tetragonal LaIr₂Sn₂ (I4/mmm, No. 139) by PBEsol => phonon-limited resistivity at 300 K along the best direction 18.69 μΩ cm, ratio of the highest to the lowest resistivity by direction 3.10, resistivity at 300 K of a square wire 8 nm wide 28.5 μΩ cm
Th3TlN (Pm-3m) by PBEsol => phonon-limited resistivity at 300 K along the best direction 24.03 μΩ cm, ratio of the highest to the lowest resistivity by direction 1.00, phonon-limited resistivity at 77 K by Ziman's formula 4.90 μΩ cm, rise of the phonon-limited resistivity with temperature at 300 K 0.36 % per K, Drude lifetime of the electrons at 300 K 8.9 fs, plasma energy in PBEsol 4.79 eV
rhombohedral Na₃HgTl (R3m, No. 160) by PBEsol => phonon-limited resistivity at 300 K along the best direction 28.28 μΩ cm, ratio of the highest to the lowest resistivity by direction 2.32, phonon-limited resistivity at 77 K by Ziman's formula 8.44 μΩ cm, rise of the phonon-limited resistivity with temperature at 300 K 0.34 % per K, Drude lifetime of the electrons at 300 K 7.2 fs, plasma energy in PBEsol 4.40 eV
trigonal BaLaPt₂Sb₂ (P3̄m1, No. 164) by r2SCAN => phonon-limited resistivity at 300 K along the best direction 21.21 μΩ cm, ratio of the highest to the lowest resistivity by direction 102.40, phonon-limited resistivity at 77 K by Ziman's formula in r2SCAN 6.70 μΩ cm, rise of the phonon-limited resistivity with temperature at 300 K in r2SCAN 0.344 % per K, Drude lifetime of the electrons at 300 K in r2SCAN 13.9 fs, plasma energy in r2SCAN 3.33 eV
tetragonal Mg₂Rh (I4/mmm, No. 139) by r2SCAN => phonon-limited resistivity at 300 K along the best direction 4.96 μΩ cm, ratio of the highest to the lowest resistivity by direction 1.40, phonon-limited resistivity at 77 K by Ziman's formula in r2SCAN 0.94 μΩ cm, rise of the phonon-limited resistivity with temperature at 300 K in r2SCAN 0.37 % per K, Drude lifetime of the electrons at 300 K in r2SCAN 25.8 fs, plasma energy in r2SCAN 5.56 eV
orthorhombic Li₂PdPtH₂ (Pmmm, No. 47) by r2SCAN => phonon-limited resistivity at 300 K along the best direction 2.29 μΩ cm, ratio of the highest to the lowest resistivity by direction 2.18, phonon-limited resistivity at 77 K by Ziman's formula in r2SCAN 0.43 μΩ cm, rise of the phonon-limited resistivity with temperature at 300 K in r2SCAN 0.521 % per K, Drude lifetime of the electrons at 300 K in r2SCAN 25.3 fs, plasma energy in r2SCAN 7.46 eV
hexagonal CaMg₂ (P6₃/mmc, No. 194) by PBEsol => phonon-limited resistivity at 300 K along the best direction 9.88 μΩ cm, ratio of the highest to the lowest resistivity by direction 1.20, phonon-limited resistivity at 77 K by Ziman's formula 1.62 μΩ cm, rise of the phonon-limited resistivity with temperature at 300 K 0.36 % per K, Drude lifetime of the electrons at 300 K 22.4 fs, plasma energy in PBEsol 4.43 eV
cubic Li₂CuSi (F4̄3m, No. 216) by PBEsol => phonon-limited resistivity at 300 K along the best direction 6.43 μΩ cm, ratio of the highest to the lowest resistivity by direction 1.00, phonon-limited resistivity at 77 K by Ziman's formula 0.63 μΩ cm, rise of the phonon-limited resistivity with temperature at 300 K 0.41 % per K, Drude lifetime of the electrons at 300 K 15.4 fs, plasma energy in PBEsol 7.02 eV